{"compound": "tetragonal HfO₄Sn", "space_group": "I4₁/a", "method": "optB86b-vdW", "remark": "doubtful: the cell and its end members may not have kept one structure", "ΔH_mix relative to HfO₂ (P42/nmc) and SnO₂ (P42/nmc) [meV per atom]": -18.03}
{"compound": "tetragonal HfO₈Sn₃", "space_group": "I4̄2m", "method": "PET-OMat-S (machine-learned potential)", "remark": "doubtful: the cell and its end members may not have kept one structure", "ΔH_mix relative to HfO₂ (P42/nmc) and SnO₂ (P42/nmc) [meV per atom]": -4.237}